diamond cubic Si (#227), substitutional boron next to a single vacancy, charge -1, spin 1, about C3v symmetry, nucleus: Si with 4 Si at 2.36 to 2.37 Å, 2.37 Å from the atom with the most spin, mean of 6 alike by r2SCAN on HSE06 geometries -> integrated spin magnetization in the atom's Voronoi volume 0.044 electrons
beta-N<sub>4</sub>Si<sub>3</sub>, boron at the silicon position next to carbon at the nitrogen position, charge +1, spin 1/2, on the N site with 3 Si at a mean 1.73 Å, about C1 symmetry, nucleus: Si with 3 N at 1.72 to 1.73 Å and 1 C at 1.88 Å, 1.88 Å from the atom with the most spin by HSE -> integrated spin magnetization in the atom's Voronoi volume 0.007 electrons, s-orbital spin population in the atom's PAW sphere -0.004 electrons, p contribution to the site's PAW-sphere spin magnetisation -0.005 electrons, N<sub>d</sub>↑ − N<sub>d</sub>↓ in the atom's PAW sphere 0.007 electrons
monoclinic HfO<sub>2</sub>, interstitial oxygen next to interstitial oxygen, charge +1, spin 1/2, about C1 symmetry, nucleus: Hf with 8 O at 2.04 to 2.82 Å, 2.82 Å from the atom with the most spin by r2SCAN on HSE06 geometries -> integrated spin magnetization in the atom's Voronoi volume 0.000 electrons
4H-SiC (P63mc), O on C's site next to a vacancy of Si, 4H polytype, charge 0, spin 1, on the hexagonal site of C and the quasi-cubic site of Si, about Cs symmetry, nucleus: Si with 4 C at 1.82 to 1.90 Å, 1.82 Å from the atom with the most spin, mean of 2 alike, the higher in isotropic coupling's size of 2 such by DD-PBE0 on HSE06 geometries -> integrated spin magnetization in the atom's Voronoi volume 0.003 electrons